Compound, Case, Theory, Remark, Result
glassy Ge0.5S0.3Sb0.2, -, r2SCAN+rVV10, a learned potential made the glass, harmonic heat capacity at 500 K 0.346 J g⁻¹ K⁻¹; harmonic heat capacity at 600 K 0.348 J g⁻¹ K⁻¹
glassy O0.5556Na0.2222Si0.2222, Sb at the Si position (SbSi), DFT-HSE06, this method failed its lab check; a learned potential made the glass; HSE06 spreads holes too much in silica, σ of ε(+1/0) − E_VBM over sites 0.36 eV; σ of ε(0/-1) − E_VBM over sites 0.36 eV; σ of ε(+1/-1) − E_VBM over sites 0.29 eV
glassy Si0.79Zr0.16Al0.05OxNy (N/(N+O) = 0.46), -, r2SCAN with HSE06's shift, a learned potential made the glass, calculated Tauc gap 3.789 eV; optical constant n at 633 nm 1.870
amorphous Al59Si26Zr15 oxide, -, r2SCAN+rVV10, a learned potential made the glass, mean Born effective charge of aluminum 2.84 e; mean Born effective charge of oxygen -1.87 e; mean Born effective charge of silicon 3.26 e; mean Born effective charge of zirconium 4.59 e